Calculated properties

According to transition-state theory on rev-vdW-DF2//r2SCAN+rVV10, the etch step *Al + *OH + HF(g) → *Al-F + H2O(g) (HF turning OH into H2O) on amorphous Al2O3 slab with an areal density of 7.2 OH per nm² (1.11 nm² surface cell) (remark: not checked against measurements; a barrierless path may exist; one patch of a glass that a learned potential made; other bonds change too; the products lie above the transition state; the surface is metastable, as it has a lower form) has a log10 of the rate of crossing the barrier in s⁻¹ (from the gas at 1 Torr, per free site, 600 °C) of 4.1, a log10 of the rate constant of crossing the barrier in s⁻¹ (from the adsorbed state, 25 °C) of 6.4, a log10 of the rate constant of crossing the barrier in s⁻¹ (from the adsorbed state, 250 °C) of 8.5 and a log10 of the rate constant of crossing the barrier in s⁻¹ (from the adsorbed state, 600 °C) of 9.7.
According to transition-state theory on HSE06-D3(BJ)//r2SCAN+rVV10, the etch step PF3(g) → F (on 1 Si) + PF2 (on 1 Si), with the surface's Si-Si and Si-Si parted, and Si-Si formed (PF3 breaking its P-F bond) on clean 2×2 adatom–rest-atom reconstructed Si(111) (1.54 nm² surface cell) (remark: not checked against measurements; a lower path may exist) has a log10 of the rate of crossing the barrier in s⁻¹ (from the gas at 1 Torr, per free site, 25 °C) of -9.0, a log10 of the rate of crossing the barrier in s⁻¹ (from the gas at 1 Torr, per free site, 250 °C) of -4.4, a log10 of the rate of crossing the barrier in s⁻¹ (from the gas at 1 Torr, per free site, 600 °C) of -1.7, a log10 of the rate constant of crossing the barrier in s⁻¹ (from the adsorbed state, 25 °C) of -4.8, a log10 of the rate constant of crossing the barrier in s⁻¹ (from the adsorbed state, 250 °C) of 2.4 and a log10 of the rate constant of crossing the barrier in s⁻¹ (from the adsorbed state, 600 °C) of 6.3.